First-principles data

[SCAN] orthorhombic SiC (carborundum) (space group Iba2, No. 45) (remark: doubtful: it includes the strain energy of another functional's geometry): enthalpy of mixing ΔH_mix with respect to pure Ia-3 silicon and Ia-3 carbon = -34.96 meV per atom
[DFT-PBE] monoclinic C3 Si1 (space group Cc, No. 9): enthalpy of mixing ΔH_mix with respect to pure Ia-3 silicon and Ia-3 carbon = 83.67 meV per atom